Computed values

Pb2UTeO8 (P21/c), (010) surface, ending in O over Pb by DFT (r2SCAN) → half the trace of the surface stress tensor (tensile positive) 0.3 N/m